DFT results

Formula & Space group & Case & Theory & Magnetic moment [μB per atom] \\
\hline
MgPt$_4$Ni$_2$Pd$_2$ & Imm2 & - & BLYP & 0.14 \\
Mn$_4$Co$_3$Ni(100) & I4/mmm & thickness t = 4.0 Å & GGA-PBEsol & 1.97 \\
BaWFeP$_2$ & I$\bar{4}$m2 & - & vdW-DF2 & 0.45 \\
V$_4$O$_2$HF$_7$ & P1 & - & vdW-DF2 & 0.57 \\